[r²SCAN] Ga4Se3Te3 (space group Cm), neutral V_{Se} (site 2 of 3), periodic cell with 30 atoms: average outward relaxation of the first-neighbor shell around the defect = 0.149 Å, largest host-atom relaxation distance = 1.558 Å
[r²SCAN] Hf5ZrN6 (space group Cm), neutral V_{N} (site 4 of 6), periodic cell with 36 atoms: average outward relaxation of the first-neighbor shell around the defect = 0.020 Å, largest host-atom relaxation distance = 0.079 Å
[GGA-PBEsol] PtPdAuBi (space group F-43m), neutral V_{Au}, periodic cell with 32 atoms: average outward relaxation of the first-neighbor shell around the defect = 0.047 Å, largest host-atom relaxation distance = 0.244 Å
[GGA-PBEsol] InYAl2N4 (space group P3m1), neutral Y_{In}, +3% biaxial strain in the (0001) plane of the ordered structure, 32-atom supercell: average outward relaxation of the first-neighbor shell around the defect = 0.053 Å, largest host-atom relaxation distance = 0.116 Å
[r²SCAN] Ba2AuO2Cl (space group R-3m), neutral Au vacancy, 42-atom cell: average outward relaxation of the first-neighbor shell around the defect = 0.224 Å, largest host-atom relaxation distance = 0.224 Å
[r²SCAN] Sr3SeTe2 (space group P-3m1), neutral V_{Sr} (next to 3 Se and 3 Te), periodic cell with 24 atoms: average outward relaxation of the first-neighbor shell around the defect = 0.084 Å, largest host-atom relaxation distance = 0.156 Å
[r²SCAN] ZrPd2Sb (space group P63/mmc), neutral V_{Pd}, periodic cell with 32 atoms: average outward relaxation of the first-neighbor shell around the defect = -0.089 Å, largest host-atom relaxation distance = 0.212 Å
[GGA-PBEsol] Pb4SnZnTe6 (space group P1), neutral V_{Te} (next to 3 Pb, 2 Sn and 1 Zn), periodic cell with 36 atoms: average outward relaxation of the first-neighbor shell around the defect = -0.002 Å, largest host-atom relaxation distance = 0.655 Å
[r²SCAN] Ti3Pt2Ga (space group P4/mmm), neutral V_{Ga}, periodic cell with 24 atoms: average outward relaxation of the first-neighbor shell around the defect = -0.019 Å, largest host-atom relaxation distance = 0.094 Å
[r²SCAN] Ga4N3P (space group I-42m), neutral V_{P}, periodic cell with 32 atoms: average outward relaxation of the first-neighbor shell around the defect = -0.170 Å, largest host-atom relaxation distance = 0.173 Å
[r²SCAN] Hf3Si (space group I4/mmm), neutral V_{Hf} (site 1 of 2), periodic cell with 36 atoms: average outward relaxation of the first-neighbor shell around the defect = -0.060 Å, largest host-atom relaxation distance = 0.185 Å
[r²SCAN] Y2Pd6B (space group Fm-3m), neutral V_{Y}, periodic cell with 36 atoms: average outward relaxation of the first-neighbor shell around the defect = -0.037 Å, largest host-atom relaxation distance = 0.045 Å
[r²SCAN] BaCaAu2Sb2 (space group P-3m1), neutral V_{Ca}, periodic cell with 24 atoms: average outward relaxation of the first-neighbor shell around the defect = -0.025 Å, largest host-atom relaxation distance = 0.115 Å
[r2SCAN+rVV10] Ga3AlB4N8 (space group Cm), neutral V_{Ga} (site 1 of 2), periodic cell with 32 atoms: average outward relaxation of the first-neighbor shell around the defect = 0.018 Å, largest host-atom relaxation distance = 0.537 Å
[r²SCAN] In4AlP2As3 (space group Imm2), neutral As-on-In antisite (site 3 of 4), 30-atom cell: average outward relaxation of the first-neighbor shell around the defect = -0.011 Å, largest host-atom relaxation distance = 0.043 Å
[r²SCAN] Sn2GeSi (space group I-42d), neutral Ge_{Sn}, periodic cell with 32 atoms: average outward relaxation of the first-neighbor shell around the defect = -0.132 Å, largest host-atom relaxation distance = 0.137 Å